DFT results

According to r2SCAN+rVV10, WF6 adsorbed on hydroxylated wurtzite ZnO(10-10), with 3.0 terminal OH, 3.0 bridging OH and 3.0 H2O per nm² (coverage 0.75 per nm², intact) (remark: a bond of the surface opens) has a shortest bond length between an F atom of the adsorbate and an Zn atom of the surface of 2.01 Å, a shortest bond length between an W atom of the adsorbate and an O atom of the surface of 1.77 Å, a d_min(H···F) for O-H···F hydrogen bonds donated by the surface of 1.60 Å and a largest change in W-F bond length on adsorption of 0.266 Å.